Simulation summary

Calculations on an In atom (bonded to 5 O at 2.04 to 2.32 Å) in amorphous InGaZnO4 (defect-free, quenched sample 1) with r²SCAN with semicore states (remark: such values missed their lab check, which had only other elements; a learned potential made the glass) yield a C_Q(¹¹⁵In) of 301 MHz. Calculations on an In atom (bonded to 6 O; 2.52 Å from the defect) at interstitial H (charge -1; as a hydroxyl; nearest metals In at 2.5 Å, In at 2.6 Å, In at 2.6 Å, In at 2.7 Å and Zn at 3.4 Å) in amorphous In-Ga-Zn oxide (In:Ga:Zn = 5:1:3) with HSE06 on r²SCAN geometries (remark: such values missed their lab check, which had only other elements; a learned potential made the glass; it may ionize in a larger cell; metals trap two of the electrons, and in HSE06 such forms are almost never as stable as charge +1; includes a lasting rearrangement of the glass) yield a C_Q(¹¹⁵In) of 104 MHz. Calculations on an In atom (bonded to 4 O; to 5 O without the defect; 2.25 Å from the defect) at an O vacancy (charge +2; the missing O was bonded to 4 In; nearest metals In at 1.7 Å, In at 2.1 Å, In at 2.3 Å, In at 2.5 Å and Zn at 3.2 Å) in amorphous In-Ga-Zn-O (In:Ga:Zn = 5:1:6) with DFT (r2SCAN) (remark: such values missed their lab check, which had only other elements; a learned potential made the glass; includes a lasting rearrangement of the glass) yield a C_Q(¹¹⁵In) of 266 MHz and a quadrupolar asymmetry parameter η$_Q$ of 0.66. With LAK on r²SCAN geometries, we obtain for an In atom (bonded to 6 O at 2.12 to 2.30 Å) (the higher in coupling of 2 such) in indium zinc oxide (amorphous, 1 In per 3 Zn) (defect-free, melt-quenched sample 3) (remark: such values missed their lab check, which had only other elements; a learned potential made the glass) a C_Q(¹¹⁵In) of 157 MHz. With DFT (r2SCAN), we obtain for an In atom (bonded to 6 O; 3.36 Å from the defect) at interstitial H (charge +1; as a hydroxyl; nearest metals Ga at 2.4 Å, In at 2.5 Å, Zn at 2.8 Å, Ga at 2.9 Å and In at 3.4 Å) in amorphous In-Ga-Zn oxide (In:Ga:Zn = 2:2:1) (remark: such values missed their lab check, which had only other elements; a learned potential made the glass) a C_Q(¹¹⁵In) of 256 MHz and a quadrupolar asymmetry parameter η$_Q$ of 0.81. With DFT (r2SCAN), we obtain for an In atom (bonded to 6 O at 2.04 to 2.60 Å) in amorphous In-Ga-Zn oxide (In:Ga:Zn = 3:1:2) (defect-free, quenched sample 3) (remark: such values missed their lab check, which had only other elements; a learned potential made the glass) a C_Q(¹¹⁵In) of 233 MHz and a quadrupolar asymmetry parameter η$_Q$ of 0.20. With DFT (r2SCAN), we obtain for an In atom (bonded to 5 O; 2.64 Å from the defect) at interstitial H (charge -1; as a hydroxyl; nearest metals In at 2.5 Å, In at 2.6 Å, In at 2.8 Å, Zn at 2.8 Å and Ga at 3.0 Å) in amorphous In-Ga-Zn-O (In:Ga:Zn = 1:1:2) (remark: such values missed their lab check, which had only other elements; a learned potential made the glass; metals trap two of the electrons, and in HSE06 such forms are almost never as stable as charge +1; includes a lasting rearrangement of the glass) a C_Q(¹¹⁵In) of -126 MHz and a quadrupolar asymmetry parameter η$_Q$ of 0.61. Calculations on an In atom (bonded to 6 O at 2.18 to 2.28 Å) in indium zinc oxide (amorphous, 1 In per 1 Zn) (defect-free, melt-quenched sample 2) with DFT (r2SCAN) (remark: such values missed their lab check, which had only other elements; a learned potential made the glass) yield a C_Q(¹¹⁵In) of 172 MHz and a quadrupolar asymmetry parameter η$_Q$ of 0.29.